First-principles data

- clean Co(0001) surface, surface Co atom (bonded to 9 Co, and to W of the adsorbate; 0.1 Å below the adsorbate-free surface's top heavy atom) beside intact adsorbed WCl5, surface coverage 1.19 nm⁻²: RPBE ΔSCF on r2SCAN+rVV10 geometries (remark: its lab check passed, but had no case like this; about the mean of a spin-split line) XPS chemical shift of Co 2p3/2 from the substrate component 0.01 eV